DFT results

formula, symmetry, system, method, result
Pb₂HfTiO₆, "P4/mmm, no. 123", -, PBEsol, frequency of the lowest Γ-point optical mode (negative values denote imaginary frequencies) -195.4 cm⁻¹
dolomite-type SrB₂SnO₆, "R3̄, no. 148", "+3% biaxial strain in the (0001) plane, other dimensions held", PBE, frequency of the lowest Γ-point optical mode (negative values denote imaginary frequencies) 100.6 cm⁻¹; direction-averaged optical dielectric constant 3.250; polarization-averaged long-wavelength refractive index 1.803; extraordinary minus ordinary refractive index -0.190